DFT results

PET-MAD-S 1.6 (machine-learned potential) predicts that Ge1 Pt2 Si1 (Pmn21, no. 31) (remark: without LO-TO splitting) has a top zone-centre optical mode of 372 1/cm. PET-OMAD-S (machine-learned potential) gives Au2AgSn (P-6m2) (remark: without LO-TO splitting) a top zone-centre optical mode of 165 1/cm. PET-MAD-S 1.6 (machine-learned potential) predicts that Cd1 Mg4 Se5 (R3m, no. 160) (remark: without LO-TO splitting) has a top zone-centre optical mode of 331 1/cm. DFT (PBEsol) predicts that As1 Cu1 P1 Y1 (P4/nmm, no. 129) (remark: without LO-TO splitting) has a top zone-centre optical mode of 308 1/cm. DFT (PBE) gives As1 Ga5 Sb4 (I-4m2, no. 119) (remark: without LO-TO splitting) a top zone-centre optical mode of 231 1/cm. DFT-LDA gives Al1 Sc1 Se3 (P3m1, no. 156) (remark: without LO-TO splitting) a top zone-centre optical mode of 439 1/cm. DFT (PBEsol) gives As2 In5 P3 (I-4m2, no. 119) (remark: without LO-TO splitting) a top zone-centre optical mode of 317 1/cm. PET-OMat-S (machine-learned potential) gives Ge1 Si1 W1 (I4mm, no. 107) (remark: without LO-TO splitting) a top zone-centre optical mode of 349 1/cm. PBE+D3(BJ) gives Mo1 Nb1 Se4 (Pmma, no. 51) (remark: without LO-TO splitting) a top zone-centre optical mode of 325 1/cm. DFT (PBEsol) predicts that Ba2 Cl2 P1 Rb1 (P-6m2, no. 187) (remark: without LO-TO splitting) has a top zone-centre optical mode of 249 1/cm. MACE-MPA-0 (machine-learned potential) gives B1 Ga1 P2 (R3m, no. 160) (remark: without LO-TO splitting) a top zone-centre optical mode of 550 1/cm. SevenNet-0 (machine-learned potential) predicts that Co2 Ni1 Pt3 (C2/m, no. 12) (remark: without LO-TO splitting) has a top zone-centre optical mode of 205 1/cm. PET-OMAD-S (machine-learned potential) predicts that Mo2 Ta2 W1 (C2/m, no. 12) (remark: without LO-TO splitting) has a top zone-centre optical mode of 229 1/cm. DFT (PBEsol) gives Cd2 Hg2 Se1 Te3 (P3m1, no. 156) (remark: without LO-TO splitting) a top zone-centre optical mode of 167 1/cm. MACE-MPA-0 (machine-learned potential) predicts that Fe3 Ni2 (C2/m, no. 12) (remark: without LO-TO splitting) has a top zone-centre optical mode of 230 1/cm. DFT (PBE) gives C2 Si1 Sn1 (P3m1, no. 156) (remark: without LO-TO splitting) a top zone-centre optical mode of 831 1/cm.